First-principles data

Q: What does AM05 give for Al (Fm-3m) (under an applied pressure of 4.5 GPa)?
A: The DOS near EF (about ±0.2 eV) is 0.364 states/eV per atom and the mean Fermi velocity ⟨vF⟩ is 14.71 10⁵ m/s.

Q: What does PBE give for ZrC (Fm-3m) (at the lattice parameters of ZrN)?
A: The DOS near EF (about ±0.2 eV) is 0.142 states/eV per atom, the shear modulus (VRH average) is 192.5 GPa, the Hill-averaged Young's modulus is 473.1 GPa, the elastic constant C11 is 615.0 GPa, the elastic constant C12 is 129.3 GPa and the elastic constant C44 is 164.7 GPa.
Measurements on unstrained ZrC (Fm-3m) find a shear modulus of 170 GPa (single crystal) and a C44 of 159.3 GPa (single crystal, 298 K, carbon-deficient, ZrC0.89 to ZrC0.94). Measurements on unstrained ZrC (cubic, Fm-3m) find a Young's modulus of 382 GPa (293 K) and a C12 of 98.7 GPa (single crystal, 298 K). Measurements on unstrained ZrC (rock salt, Fm-3m) find a C11 of 472 GPa (single crystal).

Q: What does LDA give for an isolated sheet of VS2 (uniaxially strained by +0.75% along a shortest lattice vector)?
A: The DOS near EF (about ±0.2 eV) is 0.943 states/eV per atom, the spin polarisation in the vicinity of the Fermi level is -4.53 % and the largest local magnetic moment (spin contribution) is 0.128 μ_B.

Q: What does optB86b-vdW give for Zr3TiSi4 (Pm) (-3% [010] uniaxial strain)?
A: The DOS near EF (about ±0.2 eV) is 0.309 states/eV per atom.

Task: estimate the PBE result for VWN2 (Imm2) (-2% [100] uniaxial strain).
Answer: DOS near EF (about ±0.2 eV) 0.512 states/eV per atom, mean Fermi velocity ⟨vF⟩ 4.038 10⁵ m/s, ΔE vs. the undeformed cell 7.568 meV per atom and stress along the uniaxial loading direction (positive for tension) -12.85 GPa

Q: What does PBEsol+D3(BJ) give for Sb2AlAs3 (I-4m2)?
A: The DOS near EF (about ±0.2 eV) is 0.338 states/eV per atom.

Q: What does r2SCAN give for NaSb (Fm-3m)?
A: The DOS near EF (about ±0.2 eV) is 1.095 states/eV per atom, the mean Fermi velocity ⟨vF⟩ is 5.123 10⁵ m/s and the ΔE relative to P21/c is 655.0 meV per atom.

Task: estimate the LDA result for NbMoS3Se (P3m1).
Answer: DOS near EF (about ±0.2 eV) 0.465 states/eV per atom

Task: estimate the r2SCAN result for Ir2Pd4Ge2Si (Pm).
Answer: DOS near EF (about ±0.2 eV) 0.394 states/eV per atom

Task: estimate the PBEsol result for LaYV2O6 (P-3m1) (no spin).
Answer: DOS near EF (about ±0.2 eV) 1.183 states/eV per atom and energy difference E − EFM (reference initialized as FM) 322.4 meV per V atom

Task: estimate the PBE result for CsCl-type HfRu.
Answer: DOS near EF (about ±0.2 eV) 0.230 states/eV per atom, mean Fermi velocity ⟨vF⟩ 6.858 10⁵ m/s, Drude ħω_p (rms average over x, y and z) 4.081 eV and direction-averaged ρλ 23.77 10⁻¹⁶ Ω m²

Task: estimate the rev-vdW-DF2 result for PbReS2Se2 (P3m1) (under an applied pressure of 3 GPa).
Answer: DOS near EF (about ±0.2 eV) 0.889 states/eV per atom

Task: estimate the RPBE+SOC result for WPdSi (I4mm).
Answer: DOS near EF (about ±0.2 eV) 0.817 states/eV per atom and mean Fermi velocity ⟨vF⟩ 3.142 10⁵ m/s

Q: What does LDA give for ReB4 (Immm) ((010) biaxial strain, ε∥ = +2.25%, ε⊥ = 0)?
A: The DOS near EF (about ±0.2 eV) is 0.223 states/eV per atom.

Task: estimate the LDA (VWN) result for FeCo2Pt (Pmm2) (+0.8% [010] uniaxial strain).
Answer: DOS near EF (about ±0.2 eV) 0.982 states/eV per atom, spin polarisation in the vicinity of the Fermi level -47.15 % and largest local magnetic moment (spin contribution) 2.677 μ_B

Q: What does PBEsol give for TiSi2-type TiGe2 ([001]–[010] shear strain: +1.5%)?
A: The DOS near EF (about ±0.2 eV) is 0.357 states/eV per atom, the ΔE vs. the undeformed cell is 0.686 meV per atom and the shear stress is 0.948 GPa.

Q: What does PBEsol give for WPtS4 (P-6m2) ((0001) in-plane biaxial strain of -2%)?
A: The DOS near EF (about ±0.2 eV) is 0.571 states/eV per atom.

Task: estimate the PBE result for ZnIn2 (I4/mcm) (+1.6% [001] uniaxial strain).
Answer: DOS near EF (about ±0.2 eV) 0.396 states/eV per atom, ΔE vs. the undeformed cell 0.773 meV per atom and stress along the uniaxial loading direction (positive for tension) 0.928 GPa

Task: estimate the LDA result for BiTaC2 (P3m1).
Answer: DOS near EF (about ±0.2 eV) 0.369 states/eV per atom

Q: What does PBEsol give for diamond cubic Sn (-1.5% [111] uniaxial strain)?
A: The DOS near EF (about ±0.2 eV) is 0.064 states/eV per atom, the ΔE vs. the undeformed cell is 1.574 meV per atom and the stress along the uniaxial loading direction (positive for tension) is -0.921 GPa.

Q: What does r2SCAN give for K2TaCl6 (Fm-3m) (+1% [110] uniaxial strain)?
A: The DOS near EF (about ±0.2 eV) is 0.842 states/eV per atom, the ΔE vs. the undeformed cell is 0.149 meV per atom and the stress along the uniaxial loading direction (positive for tension) is 0.220 GPa.

Q: What does LDA give for HfZrV2Si4 (Pm) (at the lattice parameters of HfZrTi2Si4)?
A: The DOS near EF (about ±0.2 eV) is 0.655 states/eV per atom.

Q: What does LAK give for ZrTa2Si6 (C222) (-2.4% biaxial strain in the (010) plane)?
A: The DOS near EF (about ±0.2 eV) is 0.192 states/eV per atom.

Task: estimate the PBE result for TiOsP (P-62m) ((10-10) in-plane biaxial strain of -1%) (remark: doubtful: the average over energy may be far from the value at the Fermi level itself, and can even change the other way).
Answer: DOS near EF (about ±0.2 eV) 0.712 states/eV per atom

Q: What does LDA give for Cu2IrAg (C2/m)?
A: The DOS near EF (about ±0.2 eV) is 0.662 states/eV per atom and the mean Fermi velocity ⟨vF⟩ is 4.007 10⁵ m/s.

Q: What does LDA (VWN) give for BaInBi (P6_3/mmc) (remark: doubtful)?
A: The DOS near EF (about ±0.2 eV) is 0.731 states/eV per atom.

Task: estimate the WC result for CsCl-type MgLa.
Answer: DOS near EF (about ±0.2 eV) 1.019 states/eV per atom, mean Fermi velocity ⟨vF⟩ 3.701 10⁵ m/s, shear modulus (VRH average) 21.25 GPa, Hill-averaged Young's modulus 53.57 GPa, elastic constant C11 48.60 GPa and elastic constant C12 31.55 GPa

Task: estimate the rev-vdW-DF2 result for Cr2OTeCl2 (Pmm2).
Answer: DOS near EF (about ±0.2 eV) 0.589 states/eV per atom, spin polarisation in the vicinity of the Fermi level 90.70 % and largest local magnetic moment (spin contribution) 3.557 μ_B

Q: What does PBE give for cubic double perovskite Ba2CaOsO6 (remark: not the ground state)?
A: The DOS near EF (about ±0.2 eV) is 0.483 states/eV per atom, the spin polarisation in the vicinity of the Fermi level is 75.86 % and the largest local magnetic moment (spin contribution) is 1.149 μ_B.

Task: estimate the LDA result for Ag5CuIn2 (Pmm2) ([100]–[001] shear strain: +5.4%).
Answer: DOS near EF (about ±0.2 eV) 0.334 states/eV per atom

Task: estimate the PBEsol result for ZrTi (Pm-3m) (under an applied pressure of 5 GPa).
Answer: DOS near EF (about ±0.2 eV) 1.994 states/eV per atom and mean Fermi velocity ⟨vF⟩ 3.261 10⁵ m/s

Q: What does LAK give for ZrTaNb2N4 (P3m1) ((0001) in-plane biaxial strain of +2.4%)?
A: The DOS near EF (about ±0.2 eV) is 0.270 states/eV per atom.